DFT results

Compound & Symmetry & System & Method & Remark & Absorption onset (α = 1 μm⁻¹) [eV] \\
\hline
Rb2GdScO4 & P2/m & gap: HSE06, wavelength: 589, thickness: 500 & r2SCAN+rVV10 with independent particles and HSE06's gap, where absorption reaches 1 per μm & by direct transitions alone, 0.26 eV above the indirect gap & 4.95 \\
LiCd2Zn2AlS6 & P1, triclinic & gap: HSE06, wavelength: 589, thickness: 500 & r2SCAN with independent particles and HSE06's gap, where absorption reaches 1 per μm & - & 3.38 \\
ScIn7O12 & R-3, rhombohedral & gap: HSE06, wavelength: 589, thickness: 500 & r2SCAN with independent particles and HSE06's gap, where absorption reaches 1 per μm & 0.35 eV above the gap & 3.42 \\
Hg2Ta2O7 & Fd-3m, cubic & gap: HSE06, wavelength: 589, thickness: 500 & r2SCAN with independent particles and HSE06's gap, where absorption reaches 1 per μm & by direct transitions alone, 0.62 eV above the indirect gap & 2.71 \\
Cs2KYH6 & Fm-3m, cubic & gap: HSE06, wavelength: 589, thickness: 500 & r2SCAN with independent particles and HSE06's gap, where absorption reaches 1 per μm & - & 3.90 \\
K5LiIn2NHS5 & P1, triclinic & gap: HSE06, wavelength: 589, thickness: 500 & r2SCAN+rVV10 with independent particles and HSE06's gap, where absorption reaches 1 per μm & - & 3.45 \\
Na4Ag2MnCl8 & I4/mmm, tetragonal & gap: HSE06, wavelength: 589, thickness: 500 & r2SCAN+rVV10 with independent particles and HSE06's gap, where absorption reaches 1 per μm & 1.35 eV above the gap & 4.69 \\
Ga8Ti8O27S & P1, triclinic & gap: HSE06, wavelength: 589, thickness: 500 & r2SCAN with independent particles and HSE06's gap, where absorption reaches 1 per μm & by direct transitions alone, 0.05 eV above the indirect gap & 3.96 \\
RbMgBO3 & P2_13, cubic & gap: HSE06, wavelength: 589, thickness: 500 & r2SCAN with independent particles and HSE06's gap, where absorption reaches 1 per μm & by direct transitions alone, 0.75 eV above the indirect gap & 6.96 \\
NaLiO & P4/nmm & gap: HSE06, wavelength: 589, thickness: 500 & r2SCAN with independent particles and HSE06's gap, where absorption reaches 1 per μm & - & 5.11 \\
CsKAgNbS4 & C2/c & gap: HSE06, wavelength: 589, thickness: 500 & r2SCAN with independent particles and HSE06's gap, where absorption reaches 1 per μm & by direct transitions alone, 0.09 eV above the indirect gap & 3.23 \\